Computed values

When WPt (Pmma) is calculated with HISS+SOC, the calculated band gap is 0.00 eV.
When Fe₁₀SiGe (C2/m) is calculated with DFT-LDA, the calculated band gap is 0.00 eV.